Computed values

Compound & Case & Theory & Remark & Result \\
\hline
SiO2(101) (α-cristobalite, 4.9 single silanols/nm²) & band of the bend of OH bonded to Ru and Si (one mode per cell) at the reacting site before the step O-Ru(EtCp)* + N2H4 → O-Ru(NHNH2)* + EtCpH (earlier: Ru(EtCp)(dmpd) binds at O-H and loses dmpd as Hdmpd; dmpd = 2,4-dimethylpentadienyl), 1.6 nm² surface cell & GGA-PBEsol & not checked against measurements; another conformer than in r2SCAN+rVV10; rough, from few k-points & sum of the two in-plane components of the infrared intensity per cell 95 km/mol \\
otherwise chlorine-saturated 2×1 silicon (001) surface & band of the Si-H stretch of SiH bonded to three Si (one mode per cell) at the reacting site after the step H2Se(g) → SeH* + H* (at the two atoms of one dimer (bare Si and bare Si)), 2.4 nm² surface cell & GGA-PBEsol & not checked against measurements; the product may have lower forms & surface-normal component of the infrared intensity per cell 2.0 km/mol \\